DFT results

- CrAlO4F (space group No. 85): r2SCAN+rVV10 net magnetic moment 0.0 μB/atom
- BaGeO6S (space group No. 4): DFT (r2SCAN) formation energy -2.2 eV/atom
- W2NiO7 (space group No. 1): r2SCAN+U+rVV10 volume 11 Å³/atom
- SrMnC2O6 (space group No. 2): r2SCAN+U formation energy -2.2 eV/atom
- ThSiO4 (space group No. 141): DFT (r2SCAN) density 6.65 g/cm³, energy above competing phases -19 meV/atom, cohesive energy 7.29 eV/atom; vs expt.: density 6.7 g/cm³ (thorite)
- Ce2MnSe4 (space group P21): DFT (r2SCAN) (remark: the magnetic order is undecided) net magnetic moment 0.1 μB/atom
- Al2NbVTe6 (space group C2/m): r2SCAN+rVV10 density 5.58 g/cm³, energy above competing phases 99 meV/atom, cohesive energy 3.88 eV/atom, states at Fermi level 0.16 per eV per atom
- MoLu2N4 (space group No. 227), spin-restricted: DFT (r2SCAN) calculated least direct gap 1.11 eV
- Sn2Fe4TaTi (space group No. 123): DFT (r2SCAN) bulk modulus 145 GPa
- Cs2In3 (space group I4/mmm): r2SCAN+rVV10 net magnetic moment 0.0 μB/atom
- Ru3Ge (space group No. 4): DFT (r2SCAN) density 11.22 g/cm³, energy above competing phases 36 meV/atom, cohesive energy 5.79 eV/atom, states at Fermi level 0.61 per eV per atom
- BiCsSe2 (space group No. 166): r2SCAN+rVV10 shear modulus 20 GPa, Young's modulus 52 GPa